Computed values

RPBE-D3//r²SCAN+rVV10 gives EtOH adsorbed on fluorinated α-Al2O3(0001), with 15.3 bridging F per nm² (coverage 0.73 per nm², intact) (remark: not checked against measurements) an electronic adsorption energy ΔE_ads, exothermic negative of -0.25 eV.
r²SCAN predicts that the peroxide state of self-trapped holes (charge +2) in amorphous In-Ga oxide with cation ratio In:Ga = 1:2 (on atoms up to a few Å from a valence-band-edge O atom initially bound to Ga (1.84 Å), Ga (1.87 Å) and Ga (1.89 Å)) (remark: a learned potential made the glass; not checked against measurements, and a related check on crystals missed; one site in one model) has a (0/2+) level's depth below the conduction band minimum of 1.81 eV and a (0/2+) level relative to the valence band maximum of 0.17 eV.
a collision-limit estimate on CCSD(T)//PBE0-D3(BJ) predicts that the gas-phase reaction SiHMe3 → SiHMe2 + Me (remark: not checked against measurements) has a log10 of an upper bound on the high-pressure rate constant in s⁻¹ at 200 °C of -22.9, a log10 of an upper bound on the high-pressure rate constant in s⁻¹ at 300 °C of -15.6 and a log10 of an upper bound on the high-pressure rate constant in s⁻¹ at 400 °C of -10.5.
ωB97X-D3(BJ) predicts that the gas-phase proton-transfer reaction SiHCl3 + HCOOH → SiCl3OCHO + H2 has a 298 K reaction entropy at 1 bar of -43.8 J/(mol K) and a zero-point energy correction to the reaction enthalpy of -20.7 kJ/mol.
RPBE//r²SCAN+rVV10 predicts that the etch step *AlCl + *Cl → AlCl2(g) (the Al is an adatom, and takes Cl from the terrace) on NiAl(110) at a terrace Cl density of 4.3 per nm² (surface area of 0.92 nm² per cell) (remark: not checked against measurements; the open-shell product is less sure) has an energy change of reaction through to fully separated products of 1.81 eV and an E_des of the gaseous product of 2.33 eV.
B2GP-PLYP-D3(BJ)//ωB97X-D3(BJ) gives the gas-phase ion-pair formation e⁻ + Hf(NMe2)(OH) → Hf(NMe2)⁺ + OH⁻ + e⁻ (remark: not checked against measurements) a thermodynamic threshold (T = 0 K) of 9.75 eV.
r²SCAN ΔSCF on r²SCAN+rVV10 geometries predicts that an O atom (bonded to C, and to 2 W of the surface; one of 2 alike) of intact adsorbed tricarbonyl(2,3-dimethylbutadiene)ruthenium on clean (110) surface of tungsten (adsorption density 0.88 nm⁻²) (remark: its lab check passed, but had no case like this; at best metastable, as a reacted form is lower) has an EB(O 1s) (EF = 0, calibrated to one experimental line) of 531.38 eV.
r²SCAN gives F(O) in quartz-type GeO2 (most stable configuration of each charge state) (remark: not checked against measurements) a (-/+) level relative to the valence band maximum of 3.30 eV, a rate of change with pressure of ET − EV for the (+1/-1) level of 10 meV/GPa and a ∂(E_CBM − ε(+1/-1))/∂P of 31 meV/GPa.
r²SCAN gives an O atom (bonded to 3 In and 1 Ga; 2.59 Å from the defect) at an O vacancy holding one H (charge -1; as H on metal; the missing O was bonded to 1 In, 2 Ga and 1 Zn; nearest metals Ga at 1.8 Å, In at 2.0 Å, In at 2.2 Å, Zn at 2.5 Å and In at 3.2 Å) in amorphous In-Ga-Zn oxide (In:Ga:Zn = 1:2:1) (remark: such values missed their lab check; a learned potential made the glass; the structure isn't a minimum in HSE06; metals trap two of the electrons, and in HSE06 such forms are almost never as stable as charge +1) a ¹⁷O quadrupolar coupling constant C_Q of 1.64 MHz and an EFG asymmetry parameter η of 0.73.
DD-RSH-CAM gives Rh(Ga) in gallium nitride GaN a maximum stable charge state, q_max of 2 e and a lowest stable net charge of -1 e.
r²SCAN predicts that Nb-substituted InGaZnO4 (R3m, 11.1% of the In sublattice, 1.4×10²¹ cm⁻³) (crystalline, Ga and Zn in distinct layers, ordered neutral dopants, lattice constants fixed at pristine r2SCAN values, dopant site symmetry m, SOC neglected) (remark: not checked against measurements; another form is close in energy, and other methods may prefer it) has a mean energy of the second-lowest majority-spin Nb d level in the conduction band (above the valence band edge) of 3.19 eV, a bottom of the second-lowest majority-spin Nb d level in the conduction band (above the valence band edge) of 3.16 eV, a top of the second-lowest majority-spin Nb d level in the conduction band (above the valence band edge) of 3.21 eV, a filling of the second-lowest majority-spin Nb d level in the conduction band of 0.0 % and a share on Nb of the second-lowest majority-spin Nb d level in the conduction band of 64 %.
PBE0-D3(BJ) predicts that gaseous BCl3(AsH3) has a magnitude of the dipole moment of 5.15 D, an energy of the highest occupied molecular orbital of -8.25 eV, a calculated ε_LUMO − ε_HOMO of 7.23 eV, a ZPE correction to the electronic energy of 84.6 kJ/mol, an absolute entropy at 298 K (standard state) of 370 J/(mol K) and a harmonic wavenumber of the strongest infrared band of 799 cm-1.
r²SCAN molecular dynamics predicts that one impact of a neutral 14 eV Ar atom on graphite cut parallel to the (0001) plane (angle to normal: 60°, impact parameters: 1.79 Å and 1.37 Å (two top-layer C atoms), slab temperature: 0 K, depth origin: topmost host atom, positive downward) (remark: one trajectory, not a mean) has an instantaneous projectile kinetic energy (t = 51.3 fs) of 9.79 eV, an instantaneous projectile kinetic energy (t = 70.5 fs) of 9.40 eV, an instantaneous projectile kinetic energy (t = 89.7 fs) of 9.52 eV, an instantaneous projectile kinetic energy (t = 118.4 fs) of 9.55 eV and an instantaneous projectile kinetic energy (t = 137.6 fs) of 9.55 eV.
HSE06+rVV10 on r²SCAN+rVV10 geometries gives one Cr adatom on free-standing graphene containing a V3 triple vacancy (remark: the same calculation in r2SCAN+rVV10 missed its lab check) a maximum binding energy over all sites, relative to the free atom (positive = bound) of 5.36 eV and an energy at the most stable site relative to an adatom on the pristine sheet of -5.11 eV.
PBE0-D3(BJ)//ωB97X-D3(BJ) gives gas-phase formation of the bare Al⁺ ion via e⁻ + Al(CF3) → Al⁺ + CF3 + 2e⁻ (remark: not checked against measurements) a thermodynamic threshold (T = 0 K) of 8.94 eV.
PBEsol (partly with r²SCAN force constants) + T-matrix and Boltzmann transport gives N(P) in indium phosphide InP (uncharged) (remark: the same calculation in r2SCAN missed its lab check) a κph (T = 300 K, n_def = 1 × 10¹⁷ cm⁻³) of 51.1 W m-1 K-1, a lattice thermal conductivity κL (300 K, 1e18 defects/cm³) of 50.7 W m-1 K-1, a phonon contribution to the thermal conductivity at 300 K with 1 × 10¹⁹ defects per cm³ of 47.6 W m-1 K-1, a lattice thermal conductivity at 300 K for a defect concentration of 1 × 10²⁰ cm⁻³ of 33.5 W m-1 K-1 and a lattice thermal conductivity at 300 K for a defect concentration of 1 × 10²¹ cm⁻³ of 17.0 W m-1 K-1.
ωB97M(2)//PBE0-D3(BJ) gives the gas-phase reaction [V(nPr)4]2 → 2 V(nPr)4 (remark: not checked against measurements; a ground state's spin is unsure; the dimer is a loose pair) a reaction enthalpy for dissociation at 298 K of 23.3 kJ/mol.
ωB97M-V/C-PCM//B3LYP-D4 with no outer waters and a literature proton hydration energy predicts that H⁺ release from [Co(C3H4N2)(H2O)5]³⁺ to form [Co(C3H4N2)(OH)(H2O)4]²⁺ in aqueous solution (ligand, in any protonation state: pyrazole) (remark: the same calculation in ωB97M-V/SMD missed its lab check) has an ionisation constant pKa at 25 °C of -15.4.
r²SCAN+rVV10//rev-vdW-DF2 gives the reaction Ru(C6H6)(chd)* → Ru(cyclo[CCHCHCHCHCH])(chd)* + H* on Ru(0001) precovered with 2.5 CN per nm² (1.59 nm² cell, chd: 1,3-cyclohexadiene) (remark: the same calculation in rev-vdW-DF2 missed its lab check on clean surfaces' barriers; the clean surface's cell may differ in width) a change in transition-state energy from the clean surface, with both energies relative to the gas of -0.24 eV.
LDA predicts that perovskite SrTiO3 with 1 Ti vacancy and 2 O vacancies in 4 formula units (lowest arrangement found, stress-free, space group Cm, pseudocubic axes a ≤ b ≤ c, single domain at 0 K and fixed strain) (remark: the same calculation in r2SCAN+rVV10 missed its lab check; functionals disagree on whether it's polar; the cell is polar, so this may be a frozen ferroelectric's response; omits the quantum motion that keeps real SrTiO3 non-polar) has a lowest eigenvalue of ε(0) of 20.7, a median eigenvalue of the static permittivity tensor εs of 30.0 and a largest principal static dielectric constant of 126.
scalar-relativistic r²SCAN predicts that an isolated pair of neutral Sr and Pt atoms (lowest electronic state found, relative to the separate atoms) (remark: not checked against measurements; lacks spin-orbit coupling, which matters here) has an interaction energy at a separation of 1.8 Å of 1.423 eV, an interaction energy at a separation of 2 Å of -2.397 eV and an interaction energy at a separation of 2.2 Å of -3.784 eV.
optB88-vdW on rev-vdW-DF2 geometries gives an ordered monolayer of the thiol C12H10S (R-SH → RS* + H*, R = biphenyl-4-yl, H* on a surface anion) on adsorbate-free monoclinic HfO2(-111) surface (grafting density 2.29 molecules/nm², 1 per simulation cell) (remark: not checked against measurements) a per-molecule reaction energy ΔEr (from the uncoated surface and gaseous reactant, ΔEr < 0 favorable) of -2.59 eV.
r²SCAN molecular dynamics gives one impact of a neutral 5 eV Cl atom on adsorbate-free buckled-dimer Si(100)-p(2×2) surface (θi = 0° from the normal, aim point 0.1 Å off the topmost Si, impact parameter b = 0.10 Å (top Si) and 1.82 Å (Si, 1.4 Å deep), T_slab = 0 K, depth = 0 at the topmost host atom, positive downward) (remark: one trajectory, not a mean) a depth z of the projectile 109.2 fs into the simulation of -0.78 angstrom, a depth z of the projectile 148.2 fs into the simulation of -0.23 angstrom, a depth z of the projectile 205 fs into the simulation of -0.88 angstrom, a depth z of the projectile 245.8 fs into the simulation of -1.59 angstrom, a depth z of the projectile 269.8 fs into the simulation of -1.77 angstrom and a depth z of the projectile 329.8 fs into the simulation of -1.88 angstrom.
r²SCAN+rVV10 gives a zero-bias MIM junction of FE Hf0.5Zr0.5O2(111) (Pca2_1) with Ru(0001) on both sides (6 cation planes thick, ordered alloy, hcp Ru strained to fit the film, abrupt single-domain model, polarization counted from cubic fluorite, polarized from bottom to top, with one added O atom just above cation plane 5 from the bottom (by its place in the cubic fluorite), one per 45 Å², neutral cell, planes counted from the interface that the polarization points away from) (remark: not checked against measurements) an out-of-plane polar shift between the cation and anion sublattices at cation layer 1 of 0.14 angstrom, an out-of-plane polar shift between the cation and anion sublattices at cation layer 2 of 0.17 angstrom, an out-of-plane polar shift between the cation and anion sublattices at cation layer 3 of 0.16 angstrom, an out-of-plane polar shift between the cation and anion sublattices at cation layer 4 of 0.17 angstrom, an out-of-plane polar shift between the cation and anion sublattices at cation layer 5 of 0.19 angstrom and an out-of-plane polar shift between the cation and anion sublattices at cation layer 6 of 0.19 angstrom.
r²SCAN+rVV10 predicts that the etch step *YF2 + *O + HF(g) + H2O(g) → *YF2-F + *O-H + H2O(g) (HF splitting its H-F bond over YF2 and O, with H2O as the proton's relay) on fluorinated bixbyite Y2O3(111), with 3.1 bridging F per nm² (surface area of 1.94 nm² per cell) has a d(Y–F) of the new bond in the product of 2.09 angstrom and a d(O–H) of the new bond in the product of 0.98 angstrom.
r²SCAN gives a freestanding 0.94 nm (110) film of Ta (space group Im-3m, cubic) (4 ML thick) (remark: this method missed its lab check on elements' work functions) a Φ of 4.90 eV.
B3LYP-D4/C-PCM with 12 explicit outer waters predicts that the AsO4³⁻ ion in water solution (tetrahedral, spin multiplicity 1) has a mean As–O(oxido) bond length of 1.710 angstrom, an average number of solute–outer water hydrogen bonds with the solute as donor of 0.0 and an average number of H-bonds accepted from outer-shell waters of 10.7.
PBEsol predicts that the band of the wag of SH2 bonded to Zn (the lower in wavenumber of 2 such; 3 modes per cell) on zinc-blende ZnS(110), with one H2S for each top Zn, a third of them split into SH and H (1.2 nm² cell) has a harmonic vibrational frequency (intensity-weighted average) of 527 cm-1.
ωB97M-V//ωB97X-D3(BJ) gives the reaction SnFCl3(g) → SnCl3(g) + F(g) (remark: not checked against measurements) a bond dissociation energy (BDE) at 0 K of 4.60 eV.
HSE06-D3//r²SCAN+rVV10 predicts that C2H6/α-cristobalite SiO2(101) with 4.9 Si–CH3 nm⁻² (non-dissociative adsorption, θ = 0.61 nm⁻²) (remark: not checked against measurements) has an electronic adsorption energy ΔE_ads, exothermic negative of -0.23 eV.
HSE06 on r²SCAN geometries predicts that an O atom (bonded to 1 In and 3 Zn; 3.76 Å from the defect) at interstitial H (charge +1; as a hydroxyl; nearest metals Zn at 2.4 Å, Zn at 2.4 Å, In at 2.7 Å, In at 2.8 Å and In at 2.8 Å) in amorphous In-Ga-Zn oxide (In:Ga:Zn = 2:1:3) (remark: such values missed their lab check; a learned potential made the glass) has a ¹⁷O quadrupolar coupling constant C_Q of -2.15 MHz.
LAK ΔSCF on r²SCAN geometries predicts that an O atom (neighbours Ga at 1.86 Å (which has 4 O), In at 2.11 Å (5 O), In at 2.12 Å (6 O); 3.4 Å from the defect) at an O vacancy holding one H (charge -1; as H on metal; the missing O was bonded to 3 In and 1 Ga; nearest metals Ga at 1.6 Å, In at 2.3 Å, In at 2.6 Å, In at 3.0 Å and In at 3.6 Å) in a-In-Ga-O (cation ratio In:Ga = 3:1) (remark: not checked against measurements; a learned potential made the glass; it may ionize in a larger cell; metals trap two of the electrons, and in HSE06 such forms are almost never as stable as charge +1; without the cell's charged background, about 0.2 eV higher per unit of positive charge) has an O 1s core-level shift (CLS) from the mean O binding energy in the pristine film of 0.11 eV.